With optB88-vdW//r2SCAN+rVV10, we obtain for tricarbonyl(trimethylenemethane)ruthenium adsorbed on amorphous HfO2 with 6.7 F per nm² (1.19 nm² cell) (remark: not checked against measurements; one patch of a glass that a learned potential made; the slab has a lower form) an energy change on adsorption of the intact molecule (negative if bound) of -1.08 eV. With rev-vdW-DF2//r2SCAN+rVV10, we obtain for MoCl5 adsorbed on a full inhibitor layer of benzoic acid (bound by PhCOOH → C7H5O2* + ½ H2; 2.0 per nm²) on pristine W(110) (surface cell area 1.48 nm²) (remark: not checked against measurements; the inhibitors move aside, over an unknown barrier) an energy change on adsorption of the intact molecule (negative if bound) of -1.42 eV.